Simulation summary

r²SCAN run on Y7Pd8PtBi8 [R3m], (10-14) surface finished: surface formation energy = 0.97 J/m²
r²SCAN run on triclinic Cu8Sn3AsS12 [P1], (010) face finished: surface formation energy = 0.35 J/m²